First-principles data

Task: estimate the r2SCAN+rVV10 result for the V-terminated VB2(0001)/Pb(001) interface.
Answer: interfacial cleavage energy 2.66 J/m^2, min(W_sep, 2γ_metal) 0.93 J/m^2, contact angle 0 ° and interfacial separation 2.31 angstrom

Q: What does r2SCAN+rVV10 with HSE06 band edges give for the 2D heterostructure MgAl2Se4/HfNI?
A: The conduction band offset of MgAl2Se4 with respect to HfNI is 0.580 eV.

Task: estimate the r2SCAN+rVV10 result for the TaS2(0001)/Ba2TiSi2O8(100) interface.
Answer: shortest interatomic distance across the interface 1.68 angstrom and interface dipole Δ 2.21 eV

Q: What does r2SCAN+rVV10 give for the Ti2AlC(0001)/Bi2O2Te(103) interface (remark: this method failed a lab check: work of separation)?
A: The work of separation (WoS) is 3.92 J/m^2.